First-principles data

We ran r2SCAN meta-GGA on SrPtSb in P-6m2, No. 187 and found that its atomic volume is 27.0 Å^3/atom.
We ran r2SCAN meta-GGA on Fe$_3$Co$_4$Ge in P4/mmm, No. 123 and found that its atomic volume is 11.6 Å^3/atom.
When SrGa$_2$S$_4$ in Cccm, No. 66 is calculated with r2SCAN meta-GGA, the atomic volume is 23.9 Å^3/atom.
When AlAsO$_3$ in Pnma, No. 62 is calculated with HSE06+D3, the atomic volume is 9.5 Å^3/atom.
We ran r²SCAN+U on CaCu3Sn4O12 in Im-3 and found that its atomic volume is 11.3 Å^3/atom.
We ran r²SCAN+U+rVV10 on AgRhO2 in P63/mmc and found that its atomic volume is 12.6 Å^3/atom.
When CaFe2O4-type BaLa$_2$O$_4$ is calculated with r2SCAN meta-GGA, the atomic volume is 18.0 Å^3/atom.
When Ti$_4$NbNi$_4$P$_4$ in I4/m, No. 87 is calculated with r2SCAN meta-GGA, the atomic volume is 12.9 Å^3/atom.